First-principles data

1. KRuO3 in P21/m: optPBE-vdW density of states within about 0.2 eV of the Fermi energy 0.605 states/eV per atom, spin polarisation near the Fermi level 52.76 %, maximum local spin moment 0.581 μ_B
2. ZrTi₃Mo₆Cr₂ in R3m, at the lattice parameters of Hf₃ZrMo₆Cr₂: revTPSS density of states within about 0.4 eV of the Fermi energy 0.749 states/eV per atom
3. PdSnTe₄ in C2/m: r2SCAN+SOC density of states within about 0.2 eV of the Fermi energy 0.240 states/eV per atom
4. PbBr3 in C2/m, +2.25% shear strain between [100] and [010]: DSH+SOC calculated band gap 3.2 eV